A surface Ir atom (bonded to 9 Ir, and to O of the adsorbate; 0.1 Å above the adsorbate-free surface's top heavy atom; one of 2 alike) beside the adsorbed product of the step OMe* → H2C=O* + H* (earlier: OMe is adsorbed alone) on pristine iridium (111) substrate (adsorbate coverage of 0.98 per nm²) was studied in r2SCAN+rVV10 (remark: the product may have lower forms), where its shortest Ir-Ir bond distance equals 2.67 angstrom, its upper end of the Ir–Ir bond-length range equals 2.78 angstrom and its bond length between surface Ir and adsorbate O equals 2.16 angstrom.